Computed values

At the DFT-r2SCAN level, Mn substituting for Fe (next to 1 Co, 10 Fe and 3 Pd) in Fe6CoPd [R-3m] (1 in 24) shows a substitution energy of -0.01 eV.
According to DFT-HSE06, Ni replacing Co (NiCo) (14-fold site) in triclinic Al$_{5}$Co$_{2}$RhRu$_{2}$ [P1] (1/6 substitution) has a substitution energy of -0.76 eV.
According to DFT-r2SCAN, I replacing Te (ITe) (site 1 of 2) in trigonal S$_{2}$SeTeZn$_{4}$ [P3m1] (1/8 substitution) has a substitution energy of 1.25 eV.
According to DFT-r2SCAN, Bi substituting for As in Sc2AsSb [P4/mmm] (1 in 8) has a substitution energy of 1.21 eV.
According to DFT-r2SCAN, As replacing S (AsS) (5-fold site) in monoclinic Ba$_{2}$O$_{2}$S$_{2}$Si [P2$_{1}$/m] (1/8 substitution) has a substitution energy of 3.12 eV.
According to DFT-HSE06, W substituting for Ti (site 1 of 2) in D024 TiPt3 [P63/mmc] (1 in 8) has a substitution energy of 3.19 eV.
According to rVV10, Te substituting for Se (next to 1 Hf and 2 Ta) in TiHf2TaSe8 [C2/m] (1 in 24) has a substitution energy of 0.76 eV.
According to DFT-HSE06, Rb substituting for Sr in Sr2TiTaO6 [Fm-3m] (1 in 8) (remark: doubtful: it includes the strain energy of another functional's geometry) has a substitution energy of 1.38 eV.
According to PET-OMat-S (machine-learned potential), In replacing Al (InAl) in 2H delafossite AlCuO$_{2}$ (1/18 substitution) has a substitution energy of 4.85 eV.
According to optB86b-vdW, O replacing N (ON) in cubic B$_{3}$Ba$_{4}$N$_{6}$Na [Im$\bar{3}$m] (1/12 substitution) (remark: doubtful: it includes the strain energy of another functional's geometry) has a substitution energy of -1.54 eV.
At the DFT-PBEsol level, Sn replacing Te (SnTe) in chalcopyrite AlCuTe$_{2}$ (1/16 substitution) shows a substitution energy of 1.89 eV.
According to DFT-PBEsol, La replacing Sr (LaSr) in orthorhombic Ag$_{2}$S$_{2}$Sr [Fddd] (1/6 substitution) has a substitution energy of 0.19 eV.
According to DFT-PBEsol, F substituting for O (next to 2 Cu) in Ba2CuO3 [Immm] (1 in 15) has a substitution energy of -1.48 eV.
At the r2SCAN+SOC level, Cu substituting for Pd (5-fold site) in La2Pd3InSi4 [P-4m2] (1 in 12) (remark: doubtful: it includes the strain energy of another functional's geometry) shows a substitution energy of 1.08 eV.
According to DFT-r2SCAN, Mo replacing Co (MoCo) in tetragonal Co$_{2}$Si$_{2}$Zr [I4/mmm] (1/10 substitution) has a substitution energy of 2.06 eV.
At the rVV10 level, P replacing N (PN) (next to 6 Sc) in cubic N$_{4}$Sc$_{3}$Zr [Pm$\bar{3}$m] (1/16 substitution) (remark: doubtful: it includes the strain energy of another functional's geometry) shows a substitution energy of 3.13 eV.